{"formula": "tetragonal ordered Ge0.25Si0.75", "sg": "P-4m2, No. 115", "case": "point defect Cr_{i}, ordered alloy, chemical potentials referenced to the elemental phases", "xc": "rev-vdW-DF2 with HSE06 band edges", "remark": "a lower state may be missing; not checked against measurements", "formation energy with Fermi level in mid gap [eV]": 2.05, "most stable charge with Fermi level in mid gap [e]": 1}
{"formula": "cubic SrTiO3", "sg": "Pm-3m, No. 221", "case": "point defect Ni_{Ti}, chemical potentials referenced to the elemental phases", "xc": "r²SCAN with HSE06 band edges", "remark": "not checked against measurements", "formation energy with Fermi level in mid gap [eV]": 7.58, "most stable charge with Fermi level in mid gap [e]": -2}
{"formula": "monoclinic B4C", "sg": "Cm, No. 8", "case": "point defect O_{i}, chemical potentials referenced to the elemental phases", "xc": "r²SCAN with HSE06 band edges", "remark": "a lower state may be missing; not checked against measurements", "formation energy with Fermi level in mid gap [eV]": -1.75, "most stable charge with Fermi level in mid gap [e]": 0.00}
{"formula": "monoclinic ordered Sc0.125Al0.875N", "sg": "Cm, No. 8", "case": "point defect Ba_{Sc}, ordered alloy, chemical potentials referenced to the elemental phases", "xc": "rev-vdW-DF2 with HSE06 band edges", "remark": "not converged with the cell's size; not checked against measurements", "formation energy with Fermi level in mid gap [eV]": 6.75, "most stable charge with Fermi level in mid gap [e]": -1}
{"formula": "beta-Si3N4", "sg": "P6_3/m, No. 176", "case": "point defect B_{i}, chemical potentials referenced to the elemental phases", "xc": "HSE06", "remark": "a lower state may be missing; the guest may have taken a host atom's site; not checked against measurements", "formation energy with Fermi level in mid gap [eV]": 5.26, "most stable charge with Fermi level in mid gap [e]": 1, "formation energy with Fermi level at valence band top (charge +1) [eV]": 2.37, "formation energy with Fermi level at valence band top (charge 0) [eV]": 5.86}
{"formula": "α-Ge", "case": "point defect K_{i}, chemical potentials referenced to the elemental phases", "xc": "rev-vdW-DF2 with HSE06 band edges", "remark": "an unsure finite-size correction; a lower state may be missing; not checked against measurements", "formation energy with Fermi level in mid gap [eV]": 2.88, "most stable charge with Fermi level in mid gap [e]": 1}
{"formula": "C-type Sc2O3", "case": "point defect B_{O}, best-case growth conditions for incorporation, μ_B = -1.35 eV and μ_O = -6.43 eV with the elemental standard states as zero", "xc": "r²SCAN with HSE06 band edges", "remark": "not checked against measurements", "formation energy with Fermi level in mid gap [eV]": 0.93}
{"formula": "zinc-blende GeSi", "sg": "F-43m", "case": "Er on Ge's site, with the pure elements as reservoirs", "xc": "rev-vdW-DF2 with HSE06 band edges", "remark": "the guest's 4f shell is frozen; not checked against measurements", "formation energy with Fermi level in mid gap [eV]": 1.83, "most stable charge with Fermi level in mid gap [e]": -1}
{"formula": "B-Nb2O5", "sg": "C2/c, No. 15", "case": "point defect Zr_{Nb}, chemical potentials referenced to the elemental phases", "xc": "rev-vdW-DF2 with HSE06 band edges", "remark": "not checked against measurements", "formation energy with Fermi level in mid gap [eV]": -0.60, "most stable charge with Fermi level in mid gap [e]": -1}
{"formula": "rutile SnO2", "case": "point defect Co_{Sn}, chemical potentials referenced to the elemental phases", "xc": "r²SCAN with HSE06 band edges", "remark": "not checked against measurements", "formation energy with Fermi level in mid gap [eV]": 3.47, "most stable charge with Fermi level in mid gap [e]": 0.00}
{"formula": "cubic Dy2O3", "case": "Sn incorporated on the Dy sublattice, 8a site, 6-fold coordinated by O, average neighbour distance 2.28 Å, with elemental reservoirs", "xc": "HSE06", "remark": "the guest's 4f shell is frozen; not checked against measurements", "formation energy with Fermi level in mid gap [eV]": 4.89, "most stable charge with Fermi level in mid gap [e]": 1, "formation energy with Fermi level at valence band top (charge +1) [eV]": 2.15, "formation energy with Fermi level at valence band top (charge -1) [eV]": 10.43}
{"formula": "ceria (CeO2)", "case": "point defect H_{O}, chemical potentials referenced to the elemental phases", "xc": "HSE06", "remark": "not checked against measurements", "formation energy with Fermi level in mid gap [eV]": 0.38, "most stable charge with Fermi level in mid gap [e]": 3, "formation energy with Fermi level at valence band top (charge +3) [eV]": -5.06}
{"formula": "baddeleyite (ZrO2)", "case": "point defect Mg_{Zr}, chemical potentials referenced to the elemental phases", "xc": "rev-vdW-DF2 with HSE06 band edges", "remark": "not checked against measurements", "formation energy with Fermi level in mid gap [eV]": 4.22, "most stable charge with Fermi level in mid gap [e]": -2}
{"formula": "2H-MoSe2", "case": "point defect Ru_{Mo}, chemical potentials referenced to the elemental phases", "xc": "HSE06", "remark": "a hybrid suits this metal reservoir poorly; not checked against measurements", "formation energy with Fermi level in mid gap [eV]": 2.04, "most stable charge with Fermi level in mid gap [e]": 0.00, "formation energy with Fermi level at valence band top (charge +1) [eV]": 1.59, "formation energy with Fermi level at valence band top (charge 0) [eV]": 2.04, "formation energy with Fermi level at valence band top (charge -1) [eV]": 3.20}
{"formula": "wurtzite BeO", "case": "point defect Mg_{i}, chemical potentials referenced to the elemental phases", "xc": "HSE06", "remark": "a lower state may be missing; not checked against measurements", "formation energy with Fermi level in mid gap [eV]": 6.02, "most stable charge with Fermi level in mid gap [e]": 2, "formation energy with Fermi level at valence band top (charge +2) [eV]": -3.55}
{"formula": "hexagonal La2O3", "sg": "P-3m1", "case": "W on La's site, with the pure elements as reservoirs", "xc": "HSE06", "remark": "a hybrid suits this metal reservoir poorly; not checked against measurements", "formation energy with Fermi level in mid gap [eV]": 4.03, "most stable charge with Fermi level in mid gap [e]": 3, "formation energy with Fermi level at valence band top (charge +3) [eV]": -3.88, "formation energy with Fermi level at valence band top (charge +2) [eV]": -0.56, "formation energy with Fermi level at valence band top (charge 0) [eV]": 6.82, "formation energy with Fermi level at valence band top (charge -1) [eV]": 11.10}